Calculated properties

Fe3Sn (space group Fm-3m); DFT-PBE; average distance from each atom to its closest neighbor 2.606 Å; lattice parameter a 6.017 Å; mean distance d_avg of the 8 nearest atoms from the Sn site 2.606 Å
KBa4Bi3O (space group I4/mcm), on the lattice of KBa4Sb3O; DFT-PBE; average distance from each atom to its closest neighbor 2.901 Å; mean distance between the Bi site and its first-shell neighbors 3.887 Å
SrCaTi2O6 (space group P4/mmm), on the lattice of SrCaHf2O6; DFT-r2SCAN; average distance from each atom to its closest neighbor 2.208 Å; mean distance d_avg of the 6 nearest atoms from the Ti site 2.050 Å
LiSi2N3 (space group Cmc21), +3.38% shear strain between [100] and [001]; DFT (LDA); average distance from each atom to its closest neighbor 1.761 Å; minimum first-shell distance around Li 2.028 Å; d_max from Li to its first coordination shell 2.182 Å
YGaN2 (space group P4/mmm), on the lattice of YInN2; DFT-PBE; average distance from each atom to its closest neighbor 2.412 Å; mean distance d_avg of the 6 nearest atoms from the Ga site 2.412 Å
BiSbSe3, nanosheet, +1.2% biaxial strain in its plane; DFT-PBE; average distance from each atom to its closest neighbor 2.892 Å; distance between the outermost atomic planes 6.890 Å; minimum first-shell distance around Se 2.834 Å; d_max from Se to its first coordination shell 3.104 Å
lacunar spinel Mo4GaSe8, +2.4% biaxial strain in the (110) plane, other dimensions held; DFT-PBEsol; average distance from each atom to its closest neighbor 2.458 Å; minimum first-shell distance around Mo 2.455 Å; d_max from Mo to its first coordination shell 2.960 Å
MoSSe (space group P-6m2), +2.25% shear strain between [11-20] and [1-100]; PBE+D3(BJ); average distance from each atom to its closest neighbor 2.456 Å; minimum first-shell distance around Se 2.506 Å; d_max from Se to its first coordination shell 2.522 Å
rutile-type ruthenium oxide, +2% biaxial strain in the (001) plane, other dimensions held; DFT-PBEsol; average distance from each atom to its closest neighbor 1.967 Å; minimum first-shell distance around Ru 1.967 Å; d_max from Ru to its first coordination shell 1.991 Å
NbW2Mo3 (space group C2/m), +1.6% biaxial strain in the (001) plane, other dimensions held; DFT (LDA); average distance from each atom to its closest neighbor 2.724 Å; minimum first-shell distance around Mo 2.699 Å; d_max from Mo to its first coordination shell 2.765 Å
ZnGe2O5 (space group Cmcm), on the lattice of ZnSn2O5; DFT-PBEsol; average distance from each atom to its closest neighbor 2.000 Å; mean distance d_avg of the 6 nearest atoms from the Ge site 2.041 Å
Pd12ZnAl3 (space group P4/mmm), on the lattice of Ni12ZnAl3; DFT-PBE; average distance from each atom to its closest neighbor 2.518 Å; mean distance d_avg of the 12 nearest atoms from the Pd site 2.524 Å
Zr2VWSe8, nanosheet, on the lattice of Zr2VWS8; DFT-PBEsol; average distance from each atom to its closest neighbor 2.537 Å; distance between the outermost atomic planes 3.425 Å; mean distance d_avg of the 3 nearest atoms from the Se site 2.576 Å
ordered HgS0.2Te0.8 (space group I4/mmm), on the lattice of Pb5STe4; DFT-PBE; average distance from each atom to its closest neighbor 2.834 Å; mean distance d_avg of the 6 nearest atoms from the Hg site 3.246 Å
GaB3N3As (space group Cm), on the lattice of GaB3N3P; PBE+D3(BJ); average distance from each atom to its closest neighbor 1.557 Å; mean distance d_avg of the 3 nearest atoms from the As site 1.902 Å
Cs2Pb2Cl3Br3 (space group Cm), +1.6% biaxial strain in the (100) plane, other dimensions held; DFT (LDA); average distance from each atom to its closest neighbor 3.007 Å; minimum first-shell distance around Cl 2.799 Å; d_max from Cl to its first coordination shell 2.871 Å